First-principles data

[r2SCAN+rVV10] NH3 on amorphous HfO2 with 6.7 OH/nm², coverage 0.84 per nm², intact (remark: one small patch, and a learned potential made the glass): shortest N(adsorbate)-Hf(surface) bond length = 2.42 Å, largest change in nitrogen-hydrogen bond length on adsorption = 0.004 Å